{"formula": "zinc-blende SiGe", "sg": "F-43m", "xc": "PBE0@PBE", "calculated smallest direct gap [eV]": 3.063}
{"formula": "ScGe₂SbSe₅", "sg": "P3m1", "case": "2D sheet, layer count 1", "xc": "HSE06 hybrid DFT", "remark": "doubtful", "ionization potential [eV]": 5.15}